Simulation summary

[DFT (LDA)] trigonal K2RuF6 (P-3m1) (remark: doubtful: it includes the strain energy of another functional's geometry): E_f = -2.53 eV/atom
[WC] trigonal LaGa2Si2 (P-3m1): E_f = -0.38 eV/atom
[DFT-r2SCAN] rhombohedral Fr3Na2AgSbP (R3m): E_f = -0.34 eV/atom
[DFT-PBEsol] monoclinic SrW2O6 (C2/m): E_f = -2.44 eV/atom
[DFT-PBEsol] RhNiAgRu3 (Amm2): E_f = 0.50 eV/atom
[DFT (LDA)] tetragonal Ca2TeSe2 (I4/mmm): E_f = -1.53 eV/atom
[DFT (LDA)] tetragonal Pt2Zr2O (P4/mmm): E_f = -1.38 eV/atom
[SevenNet-0 (machine-learned potential)] rhombohedral Zn7S3SeTe3 (R3m): E_f = -0.33 eV/atom
[DFT-r2SCAN] monoclinic Al2Hf2O7 (C2/m): E_f = -3.31 eV/atom
[DFT-PBEsol] rhombohedral Hf3Zr2C4N (R3m): E_f = -1.19 eV/atom
[PBEsol+D3(BJ)-ATM] cubic SrGeH6 (Fm-3m): E_f = 0.07 eV/atom
[RPA@PBEsol] tetragonal VMo2 (I4/mmm) (remark: doubtful: it includes the strain energy of another functional's geometry): E_f = -0.11 eV/atom